1. Cu2In2SSe3 (C2): rSCAN (remark: doubtful: the gap is so narrow that the bands may be inverted) electron band mass 0.04 m_0